PBEsol (partly with r2SCAN force constants) + T-matrix and Boltzmann transport predicts that a Sb atom occupying a Ga lattice site in alpha-gallia [No. 167] (charge +2, no free-carrier scattering, averaged over directions) (remark: the same calculation in r2SCAN missed its lab check on dopants that give free carriers; the defect's scattering is probably a little low) has a κL at 300 K with 1 × 10¹⁷ defects/cm³ of 15.3 W/m-K, a phonon thermal conductivity at 300 K and a defect density of 1 × 10¹⁸ cm⁻³ of 15.2 W/m-K, a 300 K lattice thermal conductivity at a defect density of 1E19 cm-3 of 15.1 W/m-K, a lattice heat conductivity for 1 × 10²⁰ defects per cubic centimetre at 300 K of 14.3 W/m-K and a lattice part of the thermal conductivity at 300 K with 1 × 10²¹ defects per cm³ of 10.4 W/m-K. PBEsol (partly with r2SCAN force constants) + T-matrix and Boltzmann transport predicts that interstitial C in c-boron nitride (charge +1, 1 unpaired electron, no free-carrier scattering, 1e20 defects/cm³) (remark: the same calculation in r2SCAN missed its lab check on dopants that give free carriers; the defect's scattering is probably a little low; leaves out scattering by the defect's spin or reorientation; from a small supercell, whose images affect the defect strongly) has a phonon thermal conductivity at 300 K with mean free paths limited to 20 nm by boundary scattering of 54.8 W/m-K, a phonon thermal conductivity at 300 K with mean free paths limited to 100 nm by boundary scattering of 126 W/m-K and a phonon thermal conductivity at 300 K with mean free paths limited to 1000 nm by boundary scattering of 225 W/m-K.